r²SCAN run on (11-22) beryllium telluride surface (P63mc) (remark: may be polar) finished: surface energy γ = 0.6 J m-2
r²SCAN run on TiV3Mn6Fe8Si6 (Pmmm) finished: max. atomic moment = 2.73 μB, μ_0M_s = 0.00 T, absolute spin polarisation at the Fermi level = 0.00 %, energy gain of the FM state over the most stable alternative spin configuration = -4 meV per magnetic atom
r²SCAN run on Ta6Nb4O7 (I4/mmm) finished: volume per atom = 13 Å3/atom
r2SCAN+rVV10 run on (001) KNaAl2Sb8 surface (P21/m) finished: surface energy γ = 0.5 J m-2
r²SCAN run on HfGeVN4 (P4122) finished: net spin moment = 0.0 Bohr magnetons per atom
r²SCAN run on Al2Ti2SnGeSiO13 (P3) finished: hydrostatic charge constant (dh) = 0.7 pC/N, lowest principal piezoelectric d coefficient (E ∥ polar axis) = -0.1 pC/N, maximum shear piezoelectric coefficient = 1.2 pC/N, maximum thickness-shear mode (TSM) coupling k² = 0.1 %
HSE06 run on PX-phase lead(II) titanate finished: net spin moment = 0.0 Bohr magnetons per atom
a learned potential, Reuss's bound at 300 K, on a structure that the potential relaxed and DFT didn't run on Zn2CoMn9N12 (Fmmm) finished: MLIP-predicted bulk modulus (Reuss average) at room temperature = 191.1 GPa